Calculated properties

PBEsol0 predicts that monoclinic YLaGeI2 [P2/m, #10] (remark: doubtful: it includes the strain energy of another functional's geometry) has a mixing enthalpy with respect to R-3m La2GeI2 and R-3m Y2GeI2 of 12.40 meV/atom.
RPBE predicts that a substitutional indium impurity at the germanium site in tetragonal ordered Sn0.5Ge0.5S2 [I-4, #82] (1 out of 5) has a cell spin magnetic moment of 0.969 μ_B and a maximum site-projected spin moment of 0.129 μ_B.
PBE+D3(BJ) predicts that a freestanding sheet of rhombohedral TlLuAsCl [R3m, #160] (2-layer-thick film) has a cleaving energy of 0.29 J/m^2.
PBEsol predicts that a neutral mercury-site vacancy in orthorhombic HgCa [Cmmm, #65] (in-plane strain: +1% biaxial, plane: (110), cell size: 32 atoms, μ_Hg at the Hg-rich limit) has an energy of formation of 1.42 eV.